compound, space group, functional, result
BaMgZnSn2, I-4m2, r2SCAN, imaginary part of the interband dielectric function at 3 eV 17; imaginary part of the interband dielectric function at 5 eV 5.5
HoNiAl4, Cmcm, r2SCAN, imaginary part of the interband dielectric function at 0.5 eV 55; imaginary part of the interband dielectric function at 0.75 eV 44; imaginary part of the interband dielectric function at 1 eV 33; imaginary part of the interband dielectric function at 1.25 eV 32; imaginary part of the interband dielectric function at 1.5 eV 31; imaginary part of the interband dielectric function at 2 eV 24
YGeSe, I4/mmm, r2SCAN, imaginary part of the interband dielectric function at 0.5 eV 5.6; imaginary part of the interband dielectric function at 0.75 eV 8.9; imaginary part of the interband dielectric function at 1 eV 9.9; imaginary part of the interband dielectric function at 1.25 eV 17; imaginary part of the interband dielectric function at 1.5 eV 11; imaginary part of the interband dielectric function at 2 eV 4.7
TaVNi, Amm2, r2SCAN, imaginary part of the interband dielectric function at 0.5 eV 127; imaginary part of the interband dielectric function at 0.75 eV 78; imaginary part of the interband dielectric function at 1 eV 58; imaginary part of the interband dielectric function at 1.25 eV 43; imaginary part of the interband dielectric function at 1.5 eV 39; imaginary part of the interband dielectric function at 2 eV 28
Cr2NiRu, I4/mmm, r2SCAN, imaginary part of the interband dielectric function at 3 eV 27; imaginary part of the interband dielectric function at 5 eV 8.5
ZrPdCuZn, F-43m, r2SCAN, imaginary part of the interband dielectric function at 0.5 eV 96; imaginary part of the interband dielectric function at 0.75 eV 46; imaginary part of the interband dielectric function at 1 eV 25; imaginary part of the interband dielectric function at 1.25 eV 16; imaginary part of the interband dielectric function at 1.5 eV 12; imaginary part of the interband dielectric function at 2 eV 7.9
PtCu4Si, C2/m, r2SCAN, imaginary part of the interband dielectric function at 0.5 eV 74; imaginary part of the interband dielectric function at 0.75 eV 48; imaginary part of the interband dielectric function at 1 eV 37; imaginary part of the interband dielectric function at 1.25 eV 26; imaginary part of the interband dielectric function at 1.5 eV 17; imaginary part of the interband dielectric function at 2 eV 12
HfZrAu2Ge4, P4mm, r2SCAN, imaginary part of the interband dielectric function at 0.5 eV 51; imaginary part of the interband dielectric function at 0.75 eV 52; imaginary part of the interband dielectric function at 1 eV 49; imaginary part of the interband dielectric function at 1.25 eV 39; imaginary part of the interband dielectric function at 1.5 eV 30; imaginary part of the interband dielectric function at 2 eV 24
Ca2Ir2Al, C2/c, r2SCAN, imaginary part of the interband dielectric function at 0.5 eV 34; imaginary part of the interband dielectric function at 0.75 eV 28; imaginary part of the interband dielectric function at 1 eV 26; imaginary part of the interband dielectric function at 1.25 eV 19; imaginary part of the interband dielectric function at 1.5 eV 18; imaginary part of the interband dielectric function at 2 eV 15
YRhGa3Ge, I4mm, r2SCAN, imaginary part of the interband dielectric function at 3 eV 14; imaginary part of the interband dielectric function at 5 eV 8.6
Rh5Sn, C2/m, r2SCAN, imaginary part of the interband dielectric function at 3 eV 14; imaginary part of the interband dielectric function at 5 eV 6.0
CoNiB2, Amm2, r2SCAN, imaginary part of the interband dielectric function at 3 eV 12; imaginary part of the interband dielectric function at 5 eV 9.4
La2Pt4GaSn3, P-4m2, r2SCAN, imaginary part of the interband dielectric function at 0.5 eV 72; imaginary part of the interband dielectric function at 0.75 eV 42; imaginary part of the interband dielectric function at 1 eV 30; imaginary part of the interband dielectric function at 1.25 eV 19; imaginary part of the interband dielectric function at 1.5 eV 15; imaginary part of the interband dielectric function at 2 eV 12
SrAuGa2Al, Imm2, r2SCAN, imaginary part of the interband dielectric function at 3 eV 14; imaginary part of the interband dielectric function at 5 eV 5.2
Y5Ga2Sn2, Cmce, r2SCAN, imaginary part of the interband dielectric function at 0.5 eV 43; imaginary part of the interband dielectric function at 0.75 eV 41; imaginary part of the interband dielectric function at 1 eV 36; imaginary part of the interband dielectric function at 1.25 eV 30; imaginary part of the interband dielectric function at 1.5 eV 21; imaginary part of the interband dielectric function at 2 eV 12
sodium thallide (NaTl), P6_3/mmc, r2SCAN, imaginary part of the interband dielectric function at 3 eV 7.5; imaginary part of the interband dielectric function at 5 eV 2.6